| crystal | symmetry | functional | density of states N(E) averaged over approximately EF ± 0.2 eV [states/eV per atom] |
|---|---|---|---|
| ZrNiCuAl | P-6m2 | HSE06 | 0.497 |